Relaxed structures from a DFT study of Cu at the coincidence interface of Ir(111) with O-terminated α-quartz SiO2(0001)

They can include metastable forms and reference structures, such as a clean host or a free molecule. Learned potentials proposed many of the starting structures, and made any amorphous part.

A periodic cell (CuIr78O48Si20), relaxed in r2SCAN with the first 25 atoms held:
147
Lattice="9.5154 2.3545 0 -6.7967 7.0634 0 0.8996 0.0481 23.8872" pbc="T T T"
Ir -0.681 1.996 0.01
Ir 1.991 2.03 0.013
Ir 4.711 2.02 0.024
Ir 7.373 2.006 0.012
Ir -2.09 4.313 0.049
Ir -0.788 6.667 0.036
Ir 4.712 6.738 0.035
Ir 0.621 4.396 0.058
Si 3.661 5.939 20.969
Si 1.976 1.242 21.064
Si 6.921 3.018 21.11
Si -1.114 5.531 21.125
O 3.867 4.544 21.793
O -5.101 6.904 21.824
O 6.925 4.425 21.892
O 2.847 6.952 21.947
O -1.066 4.178 21.991
O 1.692 2.418 22.22
O -1.355 6.789 22.16
O 6.952 1.861 22.285
Ir 4.201 4.455 23.779
Ir -5.232 6.776 23.821
Ir 6.935 4.45 23.862
Ir -2.529 6.747 23.866
Ir 2.864 6.812 23.873
Ir 3.32 1.259 2.134
Ir 4.668 3.618 2.111
Ir 7.406 3.611 2.117
Ir -4.83 5.973 2.136
Ir 0.608 5.975 2.125
Ir 1.973 8.324 2.114
Ir 0.608 1.238 2.191
Ir -0.75 3.592 2.198
Ir 1.986 3.61 2.18
Ir -2.124 5.935 2.203
Ir 6.024 5.945 2.171
Ir 3.312 5.962 2.153
Ir -0.76 8.312 2.223
Ir 1.934 0.455 4.369
Ir -2.141 2.815 4.362
Ir 0.59 2.815 4.399
Ir 3.3 2.808 4.364
Ir 6.016 2.812 4.38
Ir 8.738 2.819 4.363
Ir -3.499 5.183 4.383
Ir -0.779 5.164 4.377
Ir 1.944 5.173 4.376
Ir 4.651 5.164 4.381
Ir -2.135 7.525 4.4
Ir 0.582 7.522 4.367
Ir 3.295 7.518 4.39
Ir -0.801 2.042 6.622
Ir 1.925 2.036 6.616
Ir 4.638 2.043 6.595
Ir 7.354 2.045 6.607
Ir -2.157 4.386 6.601
Ir 0.56 4.391 6.607
Ir 3.281 4.39 6.599
Ir 5.988 4.394 6.578
Ir -3.51 6.746 6.617
Ir 1.911 6.742 6.599
Ir 4.642 6.746 6.605
Ir -0.796 6.756 6.595
Ir 3.278 9.102 6.583
Ir 0.545 1.271 8.786
Ir -0.828 3.605 8.836
Ir 4.607 3.589 8.773
Ir 7.347 3.623 8.821
Ir -4.903 5.977 8.771
Ir -2.179 5.974 8.833
Ir 0.535 5.963 8.823
Ir 3.231 5.952 8.812
Ir 5.985 5.986 8.796
Ir -0.826 8.299 8.847
Ir 1.875 8.313 8.79
Ir 3.25 1.246 8.881
Ir 1.891 3.597 8.878
Ir 5.993 2.849 10.929
Ir 8.671 2.824 10.935
Ir 4.596 5.178 10.895
Ir 3.251 7.51 10.901
Ir 1.828 0.505 10.968
Ir 0.464 2.847 11.028
Ir 3.275 2.821 11.027
Ir -2.241 2.883 11.04
Ir -3.587 5.223 10.955
Ir -0.86 5.183 10.951
Ir 1.903 5.173 10.989
Ir 0.535 7.537 11.034
Ir -2.169 7.541 11.051
O 9.858 2.468 12.595
O -4.183 5.38 12.848
O 2.038 5.194 12.934
O 0.008 2.721 12.972
O 0.697 7.507 13.015
O 3.719 2.982 13.077
Cu 5.158 4.225 13.108
O -2.133 7.56 13.056
O 6.612 5.399 13.18
Si 0.123 1.303 13.73
Si 1.133 6.183 13.836
Si 4.521 1.813 13.943
Si 5.88 6.685 13.93
O 5.879 2.702 14.33
O -0.133 5.352 14.412
O 1.496 1.348 14.534
O 8.431 3.207 14.712
O 4.634 5.997 14.741
O -2.691 5.097 14.961
O 2.059 6.617 15.096
O 3.897 1.51 15.396
Si 7.03 2.971 15.473
Si -1.215 5.209 15.586
Si 3.391 6.038 15.791
Si 2.374 1.231 15.852
O 6.693 4.296 16.343
O 3.167 4.534 16.336
O -4.58 6.816 16.433
O 6.978 1.707 16.455
O -1.022 3.861 16.457
O -1.144 6.482 16.556
O 1.898 2.311 16.944
O 3.679 6.996 17.042
Si -2.037 2.963 17.341
Si -0.489 7.662 17.422
Si 2.488 3.688 17.544
Si 4.073 8.45 17.582
O 9.578 2.261 17.983
O 6.376 6.184 18.145
O 1.261 4.511 18.201
O 5.108 1.173 18.338
O 0.733 7.097 18.31
O -1.144 2.184 18.414
O 3.608 3.322 18.642
O -4.503 5.968 18.877
Si 9.174 3.344 19.11
Si 1.261 5.829 19.147
Si 4.43 2.172 19.415
Si -3.543 4.784 19.397
O 2.801 5.972 19.605
O 0.972 1.56 19.842
O -2.213 5.482 19.964
O 8.217 2.681 20.218
O 5.622 2.89 20.201
O 0.337 5.688 20.447
O 3.474 1.388 20.46
O 5.177 6.377 20.567

A slab (CuIr77O48Si20), relaxed in r2SCAN with the first 25 atoms held:
146
Lattice="9.5154 2.3545 0 -6.7967 7.0634 0 0 0 35.48" pbc="T T F"
Si 3.661 5.939 15.06
Si 1.976 1.242 15.155
Si 6.921 3.018 15.202
Si -1.114 5.531 15.216
O 3.867 4.544 15.885
O -5.101 6.904 15.916
O 6.925 4.425 15.984
O 2.847 6.952 16.038
O -1.066 4.178 16.082
O 1.692 2.418 16.311
O -1.355 6.789 16.251
O 6.952 1.861 16.377
Ir 4.201 4.455 17.87
Ir -5.232 6.776 17.913
Ir 0.219 2.044 17.989
Ir 2.89 2.078 17.992
Ir 5.61 2.068 18.002
Ir 8.272 2.054 17.991
Ir -3.903 4.432 18.013
Ir -1.19 4.361 18.028
Ir 1.52 4.444 18.036
Ir 6.935 4.45 17.953
Ir -2.529 6.747 17.958
Ir 0.112 6.715 18.015
Ir 2.864 6.812 17.964
O -1.038 1.633 6.498
O 3.727 2.916 6.5
O -4.23 4.862 6.526
O 0.682 6.338 6.507
O -1.401 2.829 7.513
O -4.854 6.01 7.458
O 0.127 7.459 7.518
O 3.143 3.933 7.604
Si -0.588 1.524 8.049
Si 4.14 2.725 8.054
Si -3.88 4.88 8.107
Si 0.962 6.186 8.092
O 0.94 1.607 8.49
O 5.606 3.058 8.579
O -2.447 5.327 8.646
O 2.395 6.426 8.742
O 3.525 1.542 8.958
O 0.173 5.122 9.008
O 8.183 2.904 9.088
O 4.988 6.157 9.125
Si 2.059 1.339 9.615
Si 6.705 2.779 9.724
Si -1.278 5.021 9.711
Si 3.526 6.043 9.821
O -4.832 6.915 10.245
O -1.458 3.533 10.306
O -0.257 8.358 10.316
O 3.299 4.565 10.437
O 1.866 2.393 10.826
O 6.533 3.85 10.931
O -1.368 6.073 10.934
O 3.448 7.106 11.032
Si -2.21 2.786 11.529
Si -5.529 6.184 11.521
Si -0.685 7.405 11.542
Si 2.509 3.678 11.554
O -6.774 7.062 12.05
O 1.282 4.5 12.216
O -3.247 3.758 12.281
O 0.668 7.039 12.352
O -1.776 8.106 12.488
O -1.095 2.328 12.593
O 3.567 3.219 12.68
O -4.46 6.01 12.725
Si -0.341 1.056 13.212
Si 1.255 5.793 13.199
Si -3.582 4.846 13.436
Si 4.417 2.132 13.512
O 2.784 5.936 13.696
O 1.01 1.568 13.915
O -2.246 5.496 14.062
O 8.232 2.72 14.317
O 5.637 2.868 14.254
O 0.323 5.648 14.499
O 3.489 1.396 14.611
O 5.119 6.504 14.637
Ir -1.187 1.298 20.097
Ir 4.238 1.306 20.116
Ir 5.587 3.659 20.107
Ir -3.912 6.012 20.12
Ir 1.524 6.015 20.111
Ir 4.231 6.012 20.137
Ir 2.893 8.372 20.095
Ir 1.533 1.281 20.173
Ir -2.57 3.629 20.157
Ir 0.167 3.637 20.181
Ir 2.902 3.656 20.162
Ir -1.208 5.981 20.189
Ir 0.158 8.354 20.215
Ir -1.202 2.848 22.348
Ir 0.164 0.498 22.351
Ir 6.96 2.849 22.382
Ir 1.529 2.85 22.385
Ir 4.24 2.85 22.352
Ir -2.553 5.209 22.383
Ir 0.162 5.203 22.363
Ir 2.889 5.211 22.361
Ir 5.591 5.198 22.384
Ir -3.918 7.553 22.356
Ir -1.192 7.563 22.393
Ir 1.526 7.558 22.356
Ir 4.241 7.56 22.391
Ir 0.165 2.069 24.595
Ir 2.882 2.067 24.602
Ir 5.598 2.068 24.607
Ir 8.32 2.073 24.599
Ir -3.917 4.42 24.61
Ir -1.2 4.421 24.598
Ir 1.524 4.419 24.595
Ir 4.245 4.42 24.597
Ir 6.963 4.42 24.597
Ir -5.275 6.772 24.592
Ir -2.559 6.777 24.602
Ir 0.167 6.775 24.599
Ir 2.881 6.774 24.595
Ir -1.181 1.295 26.807
Ir 1.519 1.302 26.818
Ir 4.226 1.29 26.805
Ir -2.555 3.642 26.802
Ir 0.181 3.633 26.809
Ir 2.868 3.626 26.819
Ir 5.599 3.641 26.799
Ir -3.919 5.993 26.809
Ir -1.195 5.991 26.796
Ir 1.525 5.976 26.799
Ir 4.238 5.989 26.817
Ir 0.166 8.347 26.817
Ir 2.885 8.348 26.791
Ir 0.149 0.488 28.962
Ir -1.21 2.849 28.966
Ir 4.263 2.843 28.963
Ir 6.947 2.87 28.98
Ir -2.546 5.228 28.974
Ir 0.165 5.224 28.962
Ir 2.885 5.223 28.972
Ir 5.616 5.194 28.975
Ir -1.2 7.54 28.978
Ir -3.904 7.55 28.969
Ir 1.545 7.568 28.977
Ir 4.223 7.559 28.978
Cu 1.523 2.855 29.075

A slab (CuIr78O48Si20), relaxed in r2SCAN with the first 25 atoms held:
147
Lattice="9.5154 2.3545 0 -6.7967 7.0634 0 0 0 35.48" pbc="T T F"
Si 3.661 5.939 15.06
Si 1.976 1.242 15.155
Si 6.921 3.018 15.202
Si -1.114 5.531 15.216
O 3.867 4.544 15.885
O -5.101 6.904 15.916
O 6.925 4.425 15.984
O 2.847 6.952 16.038
O -1.066 4.178 16.082
O 1.692 2.418 16.311
O -1.355 6.789 16.251
O 6.952 1.861 16.377
Ir 4.201 4.455 17.87
Ir -5.232 6.776 17.913
Ir 0.219 2.044 17.989
Ir 2.89 2.078 17.992
Ir 5.61 2.068 18.002
Ir 8.272 2.054 17.991
Ir -3.903 4.432 18.013
Ir -1.19 4.361 18.028
Ir 1.52 4.444 18.036
Ir 6.935 4.45 17.953
Ir -2.529 6.747 17.958
Ir 0.112 6.715 18.015
Ir 2.864 6.812 17.964
O -1.038 1.633 6.497
O 3.729 2.915 6.498
O -4.228 4.862 6.526
O 0.682 6.338 6.506
O -1.4 2.829 7.512
O -4.851 6.011 7.458
O 0.128 7.458 7.52
O 3.146 3.933 7.602
Si -0.587 1.525 8.048
Si 4.142 2.726 8.052
Si -3.877 4.881 8.107
Si 0.964 6.185 8.092
O 0.942 1.608 8.488
O 5.608 3.058 8.577
O -2.444 5.327 8.644
O 2.397 6.425 8.74
O 3.526 1.543 8.958
O 0.176 5.121 9.008
O 8.185 2.906 9.088
O 4.99 6.158 9.125
Si 2.06 1.341 9.614
Si 6.706 2.78 9.723
Si -1.276 5.021 9.71
Si 3.528 6.044 9.82
O -4.831 6.916 10.244
O -1.456 3.533 10.306
O -0.256 8.359 10.316
O 3.3 4.565 10.436
O 1.866 2.394 10.824
O 6.534 3.851 10.929
O -1.366 6.074 10.933
O 3.448 7.107 11.031
Si -2.209 2.787 11.528
Si -5.528 6.185 11.52
Si -0.684 7.406 11.542
Si 2.51 3.679 11.552
O -6.774 7.063 12.049
O 1.283 4.502 12.214
O -3.246 3.759 12.279
O 0.669 7.04 12.353
O -1.776 8.106 12.486
O -1.095 2.329 12.593
O 3.567 3.22 12.679
O -4.46 6.011 12.724
Si -0.341 1.057 13.212
Si 1.255 5.793 13.199
Si -3.582 4.846 13.435
Si 4.417 2.132 13.511
O 2.784 5.936 13.696
O 1.01 1.568 13.915
O -2.246 5.496 14.062
O 8.232 2.72 14.316
O 5.637 2.867 14.254
O 0.322 5.647 14.498
O 3.489 1.397 14.611
O 5.119 6.504 14.636
Ir -1.186 1.299 20.098
Ir 4.239 1.305 20.116
Ir 5.588 3.657 20.107
Ir -3.913 6.015 20.118
Ir 1.524 6.013 20.11
Ir 4.231 6.008 20.134
Ir 2.893 8.371 20.095
Ir 1.532 1.28 20.175
Ir -2.565 3.632 20.155
Ir 0.166 3.639 20.184
Ir 2.901 3.654 20.165
Ir -1.206 5.982 20.191
Ir 0.16 8.353 20.216
Ir 0.165 0.496 22.355
Ir -1.203 2.846 22.353
Ir 1.531 2.849 22.383
Ir 6.96 2.849 22.384
Ir 4.243 2.851 22.356
Ir -2.56 5.212 22.374
Ir 0.162 5.203 22.368
Ir 2.894 5.209 22.367
Ir 5.598 5.2 22.375
Ir -3.918 7.553 22.36
Ir -1.191 7.566 22.396
Ir 1.528 7.557 22.357
Ir 4.242 7.553 22.382
Ir 0.17 2.068 24.593
Ir 2.886 2.066 24.604
Ir 5.603 2.066 24.609
Ir 8.321 2.072 24.6
Ir -3.915 4.419 24.602
Ir -1.193 4.421 24.6
Ir 1.52 4.42 24.597
Ir 4.241 4.42 24.603
Ir 6.964 4.422 24.599
Ir -5.273 6.773 24.593
Ir -2.556 6.77 24.598
Ir 0.17 6.772 24.6
Ir 2.88 6.777 24.591
Ir -1.201 1.283 26.805
Ir 1.526 1.282 26.808
Ir 4.247 1.285 26.802
Ir -2.56 3.638 26.806
Ir 0.161 3.632 26.809
Ir 2.889 3.635 26.814
Ir 5.601 3.638 26.818
Ir -3.916 5.99 26.809
Ir -1.191 5.998 26.811
Ir 1.533 5.992 26.799
Ir 4.246 5.986 26.823
Ir 2.886 8.348 26.798
Ir 0.166 8.353 26.826
Ir 0.171 0.499 28.974
Ir 4.206 2.822 28.995
Ir 7.005 2.837 29.002
Ir -1.184 2.857 28.976
Ir 1.523 2.858 28.982
Ir -2.549 5.217 28.978
Ir 0.169 5.204 28.976
Ir 2.87 5.208 28.981
Ir 5.607 5.254 29
Ir -1.192 7.546 28.981
Ir -3.912 7.558 28.977
Ir 1.534 7.559 28.978
Ir 4.239 7.565 28.981
Cu 5.604 3.636 30.899
